DFT results

Crystal & System & Theory & Remark & D_0 [eV] \\
\hline
the gas-phase dissociation SiHBrI → SiHI + Br & - & r2SCAN-D4//ωB97X-D3(BJ) & not checked against measurements & 2.97 \\
gas-phase dissociation InH3(NHMe2) → InH3 + HNMe2 & - & r2SCAN-D4//ωB97X-D3(BJ) & not checked against measurements & 0.93 \\
gas-phase dissociation PCl2(OSiMe3) → PCl2 + OSiMe3 & - & ωB97M-V//ωB97X-D3(BJ) & not checked against measurements & 4.46 \\
gas-phase dissociation CuCl(NCMe) → Cu(NCMe) + Cl & NCMe: acetonitrile & CCSD(T)//ωB97X-D3(BJ) & not checked against measurements & 5.19 \\
loss of one Mo atom from Mo(NH2) to give NH2 in the gas phase & - & B2GP-PLYP-D3(BJ)//ωB97X-D3(BJ) & not checked against measurements; a structure keeps a stray imaginary mode & 2.77 \\
the gas-phase dissociation NiS → Ni + S & - & PBE0-D3(BJ)//ωB97X-D3(BJ) & not checked against measurements & 3.35 \\
gas-phase GeHFCl fragmenting into GeHF and atomic chlorine & - & CCSD(T)//ωB97X-D3(BJ) & not checked against measurements & 2.50 \\
gas-phase dissociation TiCpMe → TiMe + Cp & - & PBE0-D3(BJ)//ωB97X-D3(BJ) & not checked against measurements & 4.21 \\
gas-phase GeH3F fragmenting into GeH2F and atomic hydrogen & - & r2SCAN-D4//ωB97X-D3(BJ) & not checked against measurements & 3.45 \\
cleavage of the SiCl(OH)2–OH bond in gas-phase SiCl(OH)3 & - & CCSD(T)//ωB97X-D3(BJ) & not checked against measurements & 5.82 \\
the gas-phase dissociation TeHI → TeH + I & - & ωB97M-V//ωB97X-D3(BJ) & not checked against measurements & 1.45 \\
gas-phase dissociation AsH2(NHMe) → AsH(NHMe) + H & - & PBE0-D3(BJ)//ωB97X-D3(BJ) & not checked against measurements & 2.78 \\